Computed values

- Mo substituting for Ru at the Σ3 (111)[1-10] symmetric tilt grain boundary in CsCl-type RuAl, 1.62 at/nm² of solute: PBEsol (remark: not checked against measurements) segregation energy from the same sort of site in bulk RuAl (negative if bound) at the most stable site -0.77 eV